Task: estimate the harmonic transition-state theory on r2SCAN+rVV10//rev-vdW-DF2 result for the reaction dmpd* → CH3C(CH2)CHC(CH2)CH2* + H* on Ru(10-15) (dmpd: 2,4-dimethylpentadienyl) (remark: the same calculation in rev-vdW-DF2 missed its lab check on barriers).
Answer: log10 of the forward rate constant in s⁻¹ at 200 °C 5.9, log10 of the forward rate constant in s⁻¹ at 300 °C 7.1, log10 of the forward rate constant in s⁻¹ at 400 °C 8.0 and log10 of the reverse rate constant in s⁻¹ at 300 °C, per site at unit coverages 4.3

Task: estimate the harmonic transition-state theory on r2SCAN+rVV10//rev-vdW-DF2 result for the reaction MoOCl4* → MoOCl3* + Cl* on Mo(110) precovered with 10.7 O per nm² (1.12 nm² cell) (remark: the same calculation in rev-vdW-DF2 missed its lab check on clean surfaces' barriers; the layer rearranges into a higher form than its reference, and a lower one may exist; a pose with a barely broken bond is lower; an adsorbed state may be short-lived; it may split as it lands; the layer has a lower arrangement that the search missed; the barrier may be far too high, as the path may not begin at the reactant's lowest pose; a lower path, on which other bonds change too, may exist; may be too fast, as any rise to the separated fragments isn't counted).
Answer: log10 of the forward rate constant in s⁻¹ at 200 °C 4.4, log10 of the forward rate constant in s⁻¹ at 300 °C 5.8 and log10 of the forward rate constant in s⁻¹ at 400 °C 6.7

Task: estimate the harmonic transition-state theory on r2SCAN+rVV10//rev-vdW-DF2 result for the loss of one N atom from adsorbed HCN to the Rh(111) surface, leaving CH* and N*, at a CN precoverage of 2.0 per nm² (in-plane cell area 1.01 nm²) (remark: the same calculation in rev-vdW-DF2 missed its lab check on clean surfaces' barriers; the slab's lower magnetic state isn't used).
Answer: log10 of the forward rate constant in s⁻¹ at 200 °C 3.9, log10 of the forward rate constant in s⁻¹ at 300 °C 5.5, log10 of the forward rate constant in s⁻¹ at 400 °C 6.6 and log10 of the reverse rate constant in s⁻¹ at 300 °C, per site at unit coverages -1.5

Task: estimate the harmonic transition-state theory on rev-vdW-DF2 result for the reaction AlH3(N(CH3)3)* → AlH2(N(CH3)3)* + H* on Ir(111) precovered with 11.6 Al per nm² (in-plane cell area 1.03 nm²) (remark: this method missed its lab check on clean surfaces' barriers; the surface itself rearranges; an adsorbed state may be short-lived; the search may have missed a lower arrangement of the layer; no saddle, as the path falls straight to the products; may be too fast, as any rise to the separated fragments isn't counted).
Answer: log10 of the forward rate constant in s⁻¹ at 200 °C 12.9, log10 of the forward rate constant in s⁻¹ at 300 °C 12.9 and log10 of the forward rate constant in s⁻¹ at 400 °C 12.9